Computed values

Ag₂CdCl₄ (space group C2/m), on the lattice of K2CdCl4 by PBEsol (remark: doubtful) -> hole effective mass (harmonic mean over directions) 1.023 m_e
hexagonal La2O3 (space group P-3m1), +2% biaxial strain in the (11-20) plane, other dimensions held by PBE0@PBE -> calculated band gap Eg 6.4 eV [measured: unstrained La2O3 (hexagonal, P-3m1): band gap = 5.8 eV]
XeC₂O₄F₂ (space group C2/m), -4.5% biaxial strain in the (100) plane, other dimensions held by HSE12 (remark: doubtful) -> hole effective mass (harmonic mean over directions) 3.188 m_e
RuRhP (space group F-43m) by PET-OMat-S (machine-learned potential) -> frequency of the lowest Γ-point optical mode (negative values denote imaginary frequencies) 201.6 cm-1
CaClI (space group C2/m) by r²SCAN+D3(BJ) (remark: doubtful) -> hole effective mass (harmonic mean over directions) 1.091 m_e
Pt₂NiZn (space group Pmmm), spins alternating (010) planes by PBEsol -> net magnetic moment μ 0.0 μB per atom
Ti₄FeRh (space group P4/mmm), -0.5% uniaxial strain along [110] by LAK -> mean density of states in a window of roughly ±0.2 eV centred on EF 0.700 states/eV per atom
Pb₂ZnS₂Se (space group Cmc2₁), on the lattice of Cd2ZnS2Se by PBEsol (remark: doubtful) -> hole effective mass (harmonic mean over directions) 0.444 m_e
La₂Rh₂SiGeN₂ (space group Imma), at 7.5 GPa by PBEsol -> mean density of states in a window of roughly ±0.4 eV centred on EF 0.372 states/eV per atom
C₁₂H₁₂S₄ (space group P2₁/c), at 8 GPa by rVV10 (remark: doubtful: the cell isn't fully relaxed; without LO-TO splitting) -> highest Γ-point phonon frequency 3082 cm-1
Ti3TaMn4 (space group C2/m) by PBEsol -> longitudinal acoustic velocity (polycrystalline average) 6.206 km/s, aggregate shear-wave velocity VS 3.228 km/s, ΘD (elastic) 457.1 K
NiAg₄ (space group Immm) by r²SCAN -> ΘD (elastic) 227.6 K
CaFeC (space group P4/nmm) by TPSS (remark: doubtful: it includes the strain energy of another functional's geometry) -> enthalpy of formation -0.1 eV/atom
KTlInF₇ (space group Imma), Imm2 order with 0% unlike pairs by HSE06+BSE -> binding energy Eb of the lowest-energy direct exciton 1.095 eV, lowest bright exciton energy 3.649 eV, index of refraction n at a wavelength of 589 nm accounting for electron-hole attraction 1.630
Mn₄Cu₃Al (space group Immm), at 6 GPa by PBEsol -> calculated band gap Eg 0.0 eV
HfTiMoCo (space group P4mm) by PBEsol -> frequency of the lowest Γ-point optical mode (negative values denote imaginary frequencies) 105.3 cm-1